Calculated properties

At the r2SCAN+rVV10 level, a neutral P atom on As's site in clean GaAs(001)-c(4×4)β surface (surface cell area 1.28 nm²) (remark: this method missed its lab check) shows a segregation energy from the eighth atomic layer to the top atomic layer (negative if favourable) of 0.39 eV, a segregation energy from the eighth atomic layer to the second atomic layer (a fourfold site next to two anions) (negative if favourable) of 0.10 eV, a segregation energy from the eighth atomic layer to the second atomic layer (a threefold site next to one anion) (negative if favourable) of 0.24 eV, a segregation energy from the eighth atomic layer to the fourth atomic layer (negative if favourable) of -0.09 eV and a segregation energy from the eighth atomic layer to the sixth atomic layer (negative if favourable) of 0.01 eV.